Calculated properties

(-111) facet of monoclinic HfO2 bearing 2.3 terminal and 2.3 bridging hydroxyl (OH) groups per square nanometer, reaction OH* + aniline → NHPh* + H2O, 1.31 nm² surface unit cell | rev-vdW-DF2//r2SCAN+rVV10 (remark: not checked against measurements) | ΔE_rxn (separated reactants → adsorbed products) -0.78 eV | ΔE_rxn (separated reactants → separated products) 0.25 eV | ΔE_des (gaseous product) 1.03 eV
loss of one H atom from adsorbed SiH2 to the Mo(111) surface, leaving SiH* and H* | optB88-vdW//rev-vdW-DF2 (remark: not checked against measurements) | energy of reaction with all species adsorbed separately -0.32 eV
the reaction CHOH* → CH* + OH* on Si-terminated C49-TiSi2(021) (axes a < c < b) | optB88-vdW//rev-vdW-DF2 (remark: not checked against measurements) | energy of reaction with all species adsorbed separately -2.16 eV
reaction NiCp2* → Ni(Cp)* + (Cp)* on Ni-terminated δ-Ni2Si(100) (axes b < a < c) | RPBE//rev-vdW-DF2 (remark: this method puts whole depositions too far uphill) | energy of reaction with all species adsorbed separately -1.60 eV
reaction Ir(hfac)* + O* → Ir* + CF3C(O)2CHC(CF3)O* on Ir(111), hfac: hexafluoroacetylacetonate | optB88-vdW//rev-vdW-DF2 (remark: this method puts whole depositions too far uphill) | energy of reaction with all species adsorbed separately 0.67 eV
W(C2H5)Cl4(ads) → WCl4(ads) + C2H5(ads) on W(110) | RPBE//rev-vdW-DF2 (remark: this method puts whole depositions too far uphill) | energy of reaction with all species adsorbed separately -0.37 eV
amorphous SiO2 with 4.1 OH per nm², reaction O-H* + Mo(cht)(CO)3 → O-Mo(CO)3(cht·H)* (Mo(cht)(CO)3 = tricarbonyl(cycloheptatriene)molybdenum) at a full inhibitor layer of trimethoxy(propyl)silane (bound by Si(nPr)(OMe)3 + H* → SiC5H13O2* + CH4O; 2.8 per nm²), less one molecule per cell,, 1.45 nm² cell | optB88-vdW//r2SCAN+rVV10 (remark: not checked against measurements; one patch of a glass that a learned potential made; the slab has a lower form) | ΔE_rxn (separated reactants → adsorbed products) -0.66 eV
amorphous phase of Si2N2O, reaction Si-N + HF → Si-F + H-N of one molecule with one Si-N bond, lowest value found among bonds of this type | PBE0-D3(BJ) on r2SCAN+rVV10 geometries (remark: the same calculation in r2SCAN+rVV10 missed its lab check on reaction energies; a learned potential made the glass; the attacked bond doesn't fully break) | product-state energy with the free molecule plus empty glass as the zero of energy (negative = more stable) -1.40 eV
loss of one H atom from adsorbed CH2CH2OH to the Co(0001) surface, leaving CH2CHOH* and H* | RPBE//rev-vdW-DF2 (remark: not checked against measurements) | energy of reaction with all species adsorbed separately -0.17 eV
amorphous AlN, reaction Al-N + HF → Al-F + H-N of one molecule with one Al-N bond, at one 2.09 Å bond picked for a low transition state, with the attacked Al bonded to 4 N, and the leaving N to 4 Al at angles of 107°, 107° and 130° to the bond | PBE0-D3(BJ) on r2SCAN+rVV10 geometries (remark: the same calculation in r2SCAN+rVV10 missed its lab check on reaction energies; a learned potential made the glass; other bonds change too; the search is unsure in glasses with a metal; the molecule falls apart with no barrier) | product-state energy with the free molecule plus empty glass as the zero of energy (negative = more stable) -2.18 eV
decomposition of surface-bound Al(C2H5)F2 to surface-bound AlF2 and C2H5 on aluminum-terminated RuAl(100) | RPBE//rev-vdW-DF2 (remark: this method puts whole depositions too far uphill) | energy of reaction with all species adsorbed separately 0.77 eV
Cu (111), bare, reaction [C5H7O2]* + Hf(OtBu)4 → OtBu* + [C5H7O2]Hf(OtBu)3* (Hf(OtBu)4 = tetrakis(tert-butoxo)hafnium) at a full inhibitor layer of acetylacetone (enol) (bound by Hacac → C5H7O2* + ½ H2; 2.7 per nm²), 1.48 nm² surface unit cell | rev-vdW-DF2//r2SCAN+rVV10 (remark: not checked against measurements; a product has no bond to the surface, and might desorb) | ΔE_rxn (separated reactants → adsorbed products) -1.42 eV
reaction AlCpCl2* → AlCl2* + (Cp)* on Al/Ir-terminated IrAl(110) | RPBE//rev-vdW-DF2 (remark: this method puts whole depositions too far uphill) | energy of reaction with all species adsorbed separately -0.14 eV
CH2CHC(O)CHCCHC(ads) → CH2CHCO(ads) + CHCCHC(ads) on Rh(111) | rev-vdW-DF2 (remark: not checked against measurements) | energy of reaction with all species adsorbed separately 0.24 eV
hydroxylated wurtzite ZnO(0001), with 5.6 bridging OH per nm², reaction OH* + CF3COOH → O2CCF3* + H2O (surface group's replacement), 1.08 nm² cell | RPBE//r2SCAN+rVV10 (remark: not checked against measurements; the polar slab has an unscreened field; the product isn't quite the equation's) | ΔE_rxn from the separated reactants to the separated products -0.72 eV | energy of the adsorbed products relative to the separated reactants, before desorption -1.25 eV | desorption energy of the volatile product 0.52 eV
decomposition AlF3* → AlF2* + F* over Al-terminated γ-TiAl(110) | rev-vdW-DF2 (remark: this method puts whole depositions too far uphill) | energy of reaction with all species adsorbed separately 0.50 eV